Computed values

According to HSE06+D3(BJ), a substitutional Br impurity at the Se site (site 1 of 3) in S₃Se₃Sn₂Ta (P3m1, No. 156) (with 16.7% bromine) has a density of states within about 0.4 eV of the Fermi level of 0.241 states/eV per atom. At the r²SCAN level, a neutral Ba vacancy in BaRhAl6 (P4/mmm) (32-atom cell) shows a density of states within about 0.4 eV of the Fermi level of 0.402 states/eV per atom. According to LDA (VWN), tetragonal Pt₂Si has a density of states within about 0.4 eV of the Fermi level of 0.274 states/eV per atom. At the GGA-PBEsol level, Nb3Co4Ge4 (Immm) shows a density of states within about 0.4 eV of the Fermi level of 0.695 states/eV per atom.